DFT results

With rMS-RPBEl, we obtain for Mn₇Ga in I4/mmm, no. 139 (remark: doubtful: it includes the strain energy of another functional's geometry) an energy of formation of 0.13 eV/atom.
Calculations on ordered Mg₀.₄Cd₀.₄Zn₀.₂Te in R3m, no. 160 with M11-L yield a theoretical band gap of 0.31 eV.
Calculations on BaSeI in Immm, no. 71 with TASK yield a theoretical band gap of 3.14 eV.
Calculations on Ta₃W₂Mo₃ in Immm, no. 71 (+2.4% uniaxial strain along [010], other dimensions held) with DFT-r2SCAN yield a mean distance to the nearest neighbour of 2.740 Å, a shortest distance from W to its first shell of neighbours of 2.695 Å and a longest distance from W to its first shell of neighbours of 3.239 Å.
Calculations on Ti₄Rh₄Bi₃As in P4̄3m, no. 215 with SOGGA yield a median energy of the optical transitions of 2.543 eV.
Calculations on CaGaAlSe3Te in P1 with DFT-HSE06 yield a theoretical band gap of 3.01 eV.
Calculations on Ag3CuS2 in I41/a (+1.6% biaxial strain in the (001) plane, other dimensions held) with DFT-PBEsol yield an onset of strong absorption (10 per μm) of 1.713 eV, a reflectance at 589 nm of 40.76 %, a refractive index at 589 nm of 4.111, a refractive index at 193 nm of 1.700 and an extinction coefficient at 193 nm of 1.717.
Calculations on ThSi2-type YSi₂ with MACE-MPA-0 (machine-learned potential) yield an energy of formation of -0.55 eV/atom.
With DFT (LDA), we obtain for TiFeSi₂ in Fm3̄m, no. 225 a net moment of 0.45 μB/atom.
Calculations on TiAlO₃ in R3m, no. 160 with SevenNet-0+D3(BJ) (machine-learned potential) yield an energy of formation of -2.58 eV/atom.
Calculations on Sc₂SiSe in R3̄m, no. 166 with DFT-PBEsol yield an energy of formation of -1.22 eV/atom.
Calculations on Ru₆Al₄CuNi in P3m1, no. 156 (on the lattice of Ru6Co4CuNi) with DFT-r2SCAN yield a theoretical band gap of 0.00 eV.
With PET-MAD-S 1.6 (machine-learned potential), we obtain for Ta5Nb4 in I4/mmm (-3% uniaxial strain along [001]) a volume of 18.1 Å³/atom.
With DFT-r2SCAN, we obtain for PbSiP₂ in I4̄2d, no. 122 an energy of formation of -0.07 eV/atom.
With DFT-PBEsol, we obtain for In3Ga3NP4As in P1 (-1.5% biaxial strain in the (010) plane) an energy relative to the unstrained cell of 4.463 meV/atom and a mean in-plane stress, positive in tension of -2.266 GPa.
Calculations on Y4S3O4 in Amm2 (at 1.5 GPa) with DFT-HSE06 yield a volume of 16.5 Å³/atom.
Calculations on Sr₂LuFeO₆ in Fm3̄m, no. 225 (-1% biaxial strain in the (001) plane) with DFT-HSE06 (remark: not the ground state) yield a net moment of 0.30 μB/atom.
With DFT (LDA), we obtain for GaSbSe2Te in P3m1 a volume of 25.3 Å³/atom.
Calculations on NbRh₂Co in P4/mmm, no. 123 with DFT-r2SCAN yield a density of states within about 0.2 eV of the Fermi level of 0.613 states/eV per atom, a mean Fermi velocity of 4.351 10⁵ m/s, a shear modulus (Hill average) of 149.3 GPa, a Young's modulus (Hill average) of 377.4 GPa, an elastic constant C11 of 409.7 GPa and an elastic constant C12 of 187.5 GPa.
Calculations on Ga₅Al₂As₄P₃ in R3m, no. 160 with DFT-r2SCAN yield a density of 4.347 g/cm³, a mean distance to the nearest neighbour of 2.398 Å, a lattice constant a of 3.945 Å, a lattice constant c of 67.62 Å and a mean distance from the P site to its 4 nearest neighbours of 2.390 Å.
With DFT-HSE06, we obtain for Ru₃Ge in Fm3̄m, no. 225 a net moment of 0.98 μB/atom.
Calculations on ordered Mg₀.₅Zn₀.₂₅Cd₀.₂₅Se₀.₂₅Te₀.₇₅ in Pm, no. 6 with DFT-HSE06 yield a theoretical band gap of 2.29 eV.
With DFT-PBEsol, we obtain for Y₂ZrP₃ in P3̄m1, no. 164 an energy of formation of -1.61 eV/atom.
With BLYP, we obtain for Cs₂MnCl₅Br in I4mm, no. 107 (spins parallel) a volume of 35.8 Å³/atom.